freestanding (100)-oriented tetragonal Hf0.5Zr0.5O2 (P42/nmc) thin film with a thickness of 7 cation layers, Miller indices referred to a 3.6 × 3.6 × 5.2 Å cell, alternating Hf and Zr planes, clean surface by LDA on r2SCAN+rVV10 geometries (remark: not checked against measurements; it may have no barrier to the lower form; only metastable) => E_surf (mean of both faces) 1.85 J/m^2